At the PBE level, MgBiSbSe4 in C2/m (remark: doubtful: the differences between the cells may be largely numerical noise or rounding) shows a conduction-band effective mass of 0.28 m₀. According to PBEsol, cubic ZrPbO3 has a conduction-band effective mass of 0.26 m₀. According to r²SCAN, TiSn2Si3O12 in P2 has a conduction-band effective mass of 0.86 m₀. At the LAK level, Al2B4N3As3 in Amm2 shows a conduction-band effective mass of 0.60 m₀. At the PBE level, orthorhombic Zr3HfO8 in Amm2, No. 38 (+1% equibiaxial strain in (010), other strain components zero) shows a conduction-band effective mass of 0.83 m₀. According to r²SCAN, CaCO3 in Pnma has a conduction-band effective mass of 1.31 m₀. According to PBE+D3(BJ), trigonal ZnHgCdS3 in P3m1, No. 156 has a conduction-band effective mass of 0.08 m₀. According to PBE, orthorhombic GeHf2O6 in C222, No. 21 has a conduction-band effective mass of 0.64 m₀. At the PBE level, tetragonal WO3 in P-421m, No. 113 (remark: doubtful) shows a conduction-band effective mass of 0.36 m₀. In the lab, WO3 (P21/c) shows an electron mass of 0.9 m_e (298 K, approximate value). According to PBE, monoclinic Ge4SSe3 in Pm, No. 6 (uniaxial strain ε = -1% along [010]) has a conduction-band effective mass of 0.25 m₀. According to MS2, hexagonal ZrSiC2 in P63mc, No. 186 has a conduction-band effective mass of 0.47 m₀. According to PBE, orthorhombic MoWSe4 in Pmmn, No. 59 (+1% equibiaxial strain in (010), other strain components zero) (remark: doubtful: the k-points may have missed a band edge, or a crossing of bands) has a conduction-band effective mass of 0.80 m₀.